Simulation summary

CHCHCHCHCH adsorbed on the Al-terminated Ni2Al3(10-11) surface by rev-vdW-DF2 => net atoms-in-molecules (AIM) charge of the adsorbate -3.53 e, ΔΦ_ads at an area of 1.21 nm² per adsorbate 0.03 eV, highest-frequency harmonic mode of the adsorbate 2974 1/cm
InGaAs2, recoiling Ga atom, CuAu-type ordered zincblende, As_4 first-neighbour shell, 144 atoms, T = 0 K, direction [0.79 -1 -0.08] at 30° to the closest bond, passing 0.6 Å from the Ga atom 4.1 Å ahead by r2SCAN molecular dynamics => maximum PKA displacement at a recoil energy of 6.91 eV 2.19 Å, maximum PKA displacement at a recoil energy of 8.29 eV 2.59 Å, maximum PKA displacement at a recoil energy of 9.95 eV 3.05 Å, maximum PKA displacement at a recoil energy of 11.9 eV 3.86 Å, maximum PKA displacement at a recoil energy of 13.1 eV 4.35 Å, maximum PKA displacement at a recoil energy of 14.3 eV 5.42 Å
amorphous indium gallium zinc oxide with an atomic ratio of In:Ga:Zn = 1:4:1, Ga atom (bonded to 4 O; 3.80 Å from the defect) at an O vacancy (charge +2; the missing O was bonded to 2 Ga and 1 Zn; nearest metals Ga at 1.6 Å, Ga at 2.4 Å, Zn at 2.7 Å, Ga at 3.0 Å and Ga at 3.5 Å) by r2SCAN (remark: not checked against measurements; a learned potential made the glass; includes a lasting rearrangement of the glass; without the cell's charged background, about 0.2 eV higher per unit of positive charge; with the core hole its sign may differ) => Ga 1s binding energy shift in the initial-state approximation, relative to the Ga mean in the pristine film 0.12 eV, Ga 1s binding energy shift in the initial-state approximation, relative to the same atom without the defect -0.04 eV
bare GaAs (110) substrate, intact adsorbed CoCp(CO)2, adsorbate coverage of 0.74 per nm² by r2SCAN on r2SCAN+rVV10 geometries => E_vac(with adsorbate) − E_vac(without adsorbate) -1.04 eV
CH3O adsorbed on Mo(321) with a precoverage of 3.6 N(CH3)2 nm⁻², surface cell area 1.11 nm² by rev-vdW-DF2 (remark: this method missed its lab check on clean surfaces) => energy of formation from CH4(g), H2O(g) and H2(g) -0.18 eV, change in E_ads with respect to the pristine surface (positive = less strongly bound) 0.64 eV
Nb interstitial in a-Ru37Ta37N26, inserted into the largest voids, then relaxed, average over sites by PBEsol on r2SCAN geometries (remark: the same calculation in r2SCAN missed its lab check; a learned potential made the glass; single hops understate the barrier to diffusion) => smallest single-jump activation barrier 1.80 eV, saddle-point solution energy of the lowest-barrier hop vs. bulk Nb 1.61 eV
Cu2O (Pn-3m), Pd migration by the interstitial mechanism, path: the lowest for long-range travel, charge 0 by PBEsol (remark: not checked against measurements) => migration barrier Em 0.34 eV
α-Al2O3 (R-3c), La–La defect pair (LaAl–LaAl), most stable geometry for each charge state by r2SCAN (remark: the supercell may bias an open shell's anisotropy; not checked against measurements) => gradient of formation energy against tensile biaxial strain, (001) plane, charge +1, p-type limit (EF at VBM) -1085 meV/%, rate of change of the formation energy with uniaxial-stress tensile strain along [100], q = +1, Fermi energy at the valence band edge, lowest value over orientations -417 meV/%, max ∂E_form/∂ε for [100] uniaxial stress, tension positive, maximum taken over orientations, charge state q = +1, εF = VBM -359 meV/%
rhombohedral LaAlO3 (R-3c), Mg–H defect pair (Mg_Al–H_i), charge -2, atom: Al with 6 O at 1.83 to 1.93 Å, 2.8 Å from the defect by HSE06 ΔSCF on r2SCAN geometries (remark: such values missed their lab check, which had only other elements) => ΔBE(Al 2p) vs. defect-free bulk -0.40 eV
amorphous ternary oxide containing gallium and zinc in a mole ratio of 1 to 1, O atom (neighbours Ga at 1.86 Å (which has 4 O), Ga at 1.93 Å (4 O), Ga at 1.97 Å (4 O); 1.86 Å from the defect) at an O vacancy (charge +2; the missing O was bonded to 2 Ga and 1 Zn; nearest metals Ga at 2.0 Å, Ga at 2.4 Å, Zn at 2.7 Å, Ga at 3.5 Å and Ga at 3.7 Å) by HSE06 ΔSCF on r2SCAN geometries (remark: not checked against measurements; a learned potential made the glass; without the cell's charged background, about 0.2 eV higher per unit of positive charge) => ΔBE(O 1s) relative to the O mean in the defect-free film 0.94 eV
a-TiSi2O6, reaction Si-O + NH3 → Si-NH2 + H-O of one molecule with one Si-O bond, attack on Si bonded to 4 O, cleaving one typical 1.63 Å bond to O that bridges 2 Si at 126° by transition-state theory on r2SCAN+rVV10 (remark: not checked against measurements; a learned potential made the glass; other bonds change too; may be several orders of magnitude too high; the search is unsure in glasses with a metal; counted from a lower form of the glass; no tunnelling or back reaction) => log10 of the reaction rate per bond in s⁻¹ at 25 °C, in equilibrium with the gas at 1 bar -25.3
protonolysis reaction WBr5 + HN(CH3)2 → W(N(CH3)2)Br4 + HBr in the gas phase by transition-state theory with Eckart tunneling on PBE0-D3(BJ)//ωB97X-D3(BJ) (remark: the same calculation in ωB97M-V missed its lab check on rates; strong spin-orbit coupling is left out) => log₁₀ of the rate coefficient in cm³ molecule⁻¹ s⁻¹ at 100 °C in the high-pressure limit -18.0, log₁₀ of the rate coefficient in cm³ molecule⁻¹ s⁻¹ at 200 °C in the high-pressure limit -17.4, log₁₀ of the rate coefficient in cm³ molecule⁻¹ s⁻¹ at 300 °C in the high-pressure limit -16.9, log₁₀ of the rate coefficient in cm³ molecule⁻¹ s⁻¹ at 400 °C in the high-pressure limit -16.6
the aqueous oxidation of the Si-Si bond of SiH-Si at a corner of a ten-atom cage cut from silicon and capped with H, as on a (111) face (a cluster model of silicon) by H2SO5, 3 further explicit waters, etchant at 1 mol/L, its parts already together, one-step oxidation by r2SCAN-D4/SMD//B3LYP-D4 (remark: this method missed its lab check) => maximum Gibbs energy rise from the reactants or any minimum to a later transition state at 25 °C 96.0 kJ mol⁻¹, log10 of the Eyring rate constant per bond (s⁻¹) at 25 °C and 1 M preassociated etchant -4.0
simulation model 2 of a non-crystalline SiO2 layer over non-crystalline InGaZnO4, Si atom (bonded to 1 H at 1.48 Å and 3 O at 1.62 to 1.64 Å; bonded to the added H; 0.8 Å into the amorphous SiO2 from the interface) at an O vacancy with added H (charge +1; 0.1 Å into the amorphous SiO2 from the interface) in a stack by PBEsol ΔSCF on HSE06 geometries (remark: atoms' shifts narrowly missed their lab check; one small model of the interface; includes a wider rearrangement of the stack; the frozen core made Si's shifts 12% too large in test molecules) => Si 2p binding energy shift relative to the average inside the defect-free amorphous SiO2 -0.67 eV, Si 2p initial-state shift with respect to the average binding energy in the interior of the amorphous SiO2 without the defect -0.26 eV, core-hole screening part of the silicon 2p XPS peak shift from the mean position inside the defect-free amorphous SiO2 layer -0.41 eV
amorphous ternary oxide containing gallium and zinc in a mole ratio of 5 to 1, Ga atom (bonded to 5 O at 1.91 to 2.06 Å), sample 4, generated by quenching, no defect introduced by HSE06 on r2SCAN geometries (remark: such values missed their lab check; a learned potential made the glass) => NQCC C_Q for Ga-71 -5.8 MHz
gaseous Te(OH)(OiPr), name: hydroxo(isopropoxo)tellurium by binary-encounter-Bethe (BEB) theory on Hartree-Fock orbitals with an ωB97M-V threshold (remark: this method missed its lab check) => maximum of the total ionization cross section σ_ion(E) for electron collisions 15.5 Å²
Al:CdS in the wurtzite (P6₃mc) structure at [Al] = 2.8×10²⁰ cm⁻³, i.e. 1.39% of the Cd sites, regular array of uncharged dopant atoms, r2SCAN+rVV10-optimized cell of the undoped host, spin-orbit effects omitted by LAK on r2SCAN geometries (remark: the same calculation in HSE06 missed its lab check) => electron optical mass parallel to c for the rigid-band host at equal carrier concentration 0.300 m_0, optical effective mass for E ⊥ c (pure host, rigid bands, equal electron count) 0.325 m_0
amorphous indium gallium zinc oxide with an atomic ratio of In:Ga:Zn = 4:1:1, O atom (neighbours In at 2.18 Å (which has 5 O), In at 2.26 Å (5 O), In at 2.31 Å (6 O), In at 2.35 Å (5 O); 2.15 Å from the defect) at an O vacancy (charge +2; the missing O was bonded to 2 In and 1 Zn; nearest metals Zn at 1.9 Å, In at 1.9 Å, In at 2.3 Å, In at 3.1 Å and In at 3.2 Å) by r2SCAN ΔSCF (remark: not checked against measurements; a learned potential made the glass; without the cell's charged background, about 0.2 eV higher per unit of positive charge) => ΔBE(O 1s) relative to the O mean in the defect-free film -0.19 eV
SiH2I2* → SiHI2* + H* over Ni-terminated δ-phase Ni2Si(100) (setting b < a < c) carrying 22.9 Ni atoms nm⁻², surface cell area 1.05 nm² by harmonic transition-state theory on rev-vdW-DF2 (remark: this method missed its lab check on clean surfaces' barriers; it may split as it lands; the saddle is mainly another motion than the bond's breaking; further bonds break past the saddle) => log10(kf/s⁻¹) at 200 °C 12.3, log10(kf/s⁻¹) at 300 °C 12.3, log10(kf/s⁻¹) at 400 °C 12.3
a-InGaZnO4 (cooling rate 3 K/ps), In atom (bonded to 5 O; 3.80 Å from the defect) at interstitial H (charge -1; as H on metal; nearest metals In at 1.8 Å, Zn at 2.5 Å, Ga at 2.9 Å, In at 3.1 Å and Ga at 3.1 Å) by HSE06 on r2SCAN geometries (remark: such values missed their lab check, which had only other elements; a learned potential made the glass; usually not the lowest form at this charge; includes a lasting rearrangement of the glass) => ¹¹⁵In quadrupolar coupling constant C_Q -236 MHz
the reaction Ru(EtCp)(dmpd)* → Ru(cyclo[C(CHCH3)CHCHCHCH])(dmpd)* + H* on Ru(0001) precovered with 7.5 CO per nm², 1.59 nm² cell, dmpd: 2,4-dimethylpentadienyl by RPBE//rev-vdW-DF2 (remark: the reactant is unbound in this method, so this means little) => Ea from the adsorbed reactant 0.47 eV
cubic Y2O3 (Ia-3), Ni on Y's site, charge -2, spin 1/2, on the Y site with 6 O at a mean 2.28 Å, about C1 symmetry, nucleus: Y with 6 O at 2.22 to 2.33 Å, 3.24 Å from the atom with the most spin by r2SCAN on HSE06 geometries => N↑ − N↓ in the atom's Voronoi cell -0.015 electrons
(-111) surface of monoclinic HfO2, originally clean, then dosed with 0.8 HF per nm², recoil ejection of F from the surface, F sitting 0.81 Å below the top atom, 2-fold coordinated to substrate Hf, one run after a 8.47 eV kick straight out along the normal, lateral cell area 1.31 nm², 0 K by r2SCAN molecular dynamics (remark: the fragment may still share charge with the slab where its flight was stopped) => m(F) within the atomic spheres at t = 54.76 fs 0.25 μB
the gas-phase ligand exchange IrCl3 + SiH3N(CH3)2 → Ir(N(CH3)2)Cl2 + SiH3Cl by r2SCAN-D4//ωB97X-D3(BJ) (remark: not checked against measurements; strong spin-orbit coupling is left out) => H(TS) − H(separated reactants) at 298 K on the triplet (S = 1) surface -76.5 kJ mol⁻¹